Computed values

Crystal; Space group; System; Functional; Relaxation volume change ΔV_rel on pairing [Å³]; Largest displacement among the host lattice atoms [angstrom]; QTAIM atomic charge q(Mo) [e]; d_min(Mo-Ru) [angstrom]; Offset Δr(Mo) from the lattice site [angstrom]; QTAIM atomic charge q(F) [e]
Ru; No. 194; Mo-F complex (substitutional Mo and off-center substitutional F on two Ru sites), cell with 96 lattice sites, actual separation 2.08 Å, nominal site separation 2.65 Å, 2 bridging host atoms, F 2-fold coordinated to Ru; r2SCAN; 0.1; 0.07; 0.94; 2.61; 0.08; -0.69